DFT results

| Crystal | Space group | System | Theory | Density of states within about 0.4 eV of the Fermi level [states/eV per atom] |
|---|---|---|---|---|
| Bi2Cs | Fd-3m | point defect Pb_Bi, 1 of 16 replaced | DFT-LDA | 0.466 |
| Pd2LaGe2 | Fmmm | with +1.6% equibiaxial strain parallel to (110) in the ordered crystal's frame | DFT-LDA | 0.625 |